Calculated properties

| Crystal | System | Functional | Remark | Result |
|---|---|---|---|---|
| three-step thermal ALD of CoSi2 with CoH(PF3)4, SiH4 and H2 pulses, in that order, on CoSi2(110) with mixed Co–Si termination | doses: 10 Pa for 2 s then 100 Pa for 10 s then 100 Pa for 10 s, with 5 s purges | a mean-field microkinetic model on rev-vdW-DF2 (worse than guessing on published processes) | this model missed its lab check; growth from the precursor alone may be false; some by-products' volatility is assumed; no growth of CoSi2; that may be false, as this functional puts deposition too far uphill | net growth per cycle of cobalt at a deposition temperature of 200 °C 0.00 atoms/nm²; net growth per cycle of silicon at a deposition temperature of 200 °C 0.0056 atoms/nm²; net growth per cycle of cobalt at a deposition temperature of 300 °C 0.0069 atoms/nm²; net growth per cycle of silicon at a deposition temperature of 300 °C 0.014 atoms/nm²; net growth per cycle of cobalt at a deposition temperature of 400 °C 0.015 atoms/nm²; net growth per cycle of silicon at a deposition temperature of 400 °C 0.030 atoms/nm² |
| Co on Co(0001) by thermal ALD, Co(C5H4Et)2 pulse, then O2 pulse, then NH3 pulse | doses: 10 Pa for 2 s then 100 Pa for 10 s then 100 Pa for 10 s, with 5 s purges | a mean-field microkinetic model on r²SCAN+rVV10//rev-vdW-DF2 (worse than guessing on published processes) | this model missed its lab check; the model has no sink for the precursor's carbon, so any that stays limits growth; saturation is unsure, as dense layers rebuild the surface; no growth of Co, with solid Co3O4 favoured; that may be false, as this functional puts deposition too far uphill | net growth per cycle of cobalt at a deposition temperature of 100 °C 0.00 atoms/nm²; net growth per cycle of cobalt at a deposition temperature of 200 °C 0.00 atoms/nm² |
| thermal atomic layer deposition of CoSi on Co/Si-terminated CoSi(100), first dose [Co(iPr-amd)2], second dose SiH3Cl | doses: 10 Pa for 2 s then 100 Pa for 10 s, with 5 s purges, iPr-amd: N,N'-diisopropylacetamidinate | a mean-field microkinetic model on optB88-vdW//rev-vdW-DF2 (worse than guessing on published processes) | this model missed its lab check; growth from the precursor alone may be false; the precursor already loosens a ligand as it lands; the model has no sink for the precursor's carbon, so any that stays limits growth; some by-products' volatility is assumed; no growth of CoSi, with solid Si3N4 favoured; that may be false, as this functional puts deposition too far uphill | net growth per cycle of cobalt at a deposition temperature of 100 °C 0.00 atoms/nm²; net growth per cycle of silicon at a deposition temperature of 100 °C 0.00 atoms/nm²; net growth per cycle of cobalt at a deposition temperature of 200 °C 0.00 atoms/nm²; net growth per cycle of silicon at a deposition temperature of 200 °C 0.0082 atoms/nm² |